Compound, Space group, Case, Method, Remark, Computed bandgap energy [eV], observed
CuAu-ordered CuAlSe2, P-4m2, -, GW (G₀W₀@HSE06), -, 2.4, CuAlSe2 (I-42d): band gap = 2.6 eV
GaCsSbH, P3m1, -, MS1, -, 0.7, -
Ag2CuC3N3Se3, Cm, -, CAM-B3LYP, -, 5.5, -
HgMgLi2Sb2, P-4m2, -, LC-ωPBE, -, 4.7, -
Ba3Mg2ZnCu6, C2/m, -, GGA-PBEsol, -, 0.0, -
SrCsI3, Cmcm, -, SG4, -, 3.8, -
Sn5C3Si2, Cm, -, GGA-PBEsol, -, 0.0, -
Nb3Ni, Pm-3n, -, PBEsol+DMFT, -, 0.0, -
In5P2Sb3, I-4m2, -, r²SCAN, doubtful: the gap is so narrow that the bands may be crossed or inverted, 0.0, -
Zn3HgSeTe3, R3m, -, PBEsol+U, -, 0.0, -
MoW5N6, P3m1, -, PBEsol+DMFT, -, 0.0, -
NaK3C4N4, Fmm2, -, vdW-DF3-opt1, -, 5.2, -
Au3Cu5, Cmmm, -, HISS+SOC, -, 0.0, -
AlHf4, I4/m, -, r2SCAN-L, -, 0.0, -
Zr3Ti, Pmm2, -, GGA-PBEsol, -, 0.0, "Ti0.25Zr0.75 (alloy, α (hcp), P63/mmc): band gap = 0 eV (a metal, no gap)"
Tl6WO12, R-3, -, SCAN+rVV10, -, 0.4, -
Cd2Cs2SSe2, C2/m, "biaxially strained by +2% in the (100) plane, cell otherwise fixed", HSE, -, 2.3, -
CdSe, Fm-3m, -, HSE12, -, 0.6, "CdSe (phase not stated): band gap = 1.74 eV (direct, approximate)"
Sb3GaSe2S2Te2, Cm, -, M05-2X, -, 3.0, -
Pb2Sn2S2TeSe, Pm, -, evGW0@r2SCAN, -, 1.1, -
FePdOTe, P4/nmm, -0.5% axial strain in the [110] direction, optB88-vdW+U, -, 0.0, -
Ca2CdZnTe2Se2, Pmm2, -, HSE, -, 2.0, -
Zn2ZrY, Fm-3m, -, WC, -, 0.0, -
delafossite CuLaO2, R-3m, "(0001) biaxial strain, ε = +2.4%", r²SCAN, -, 2.5, -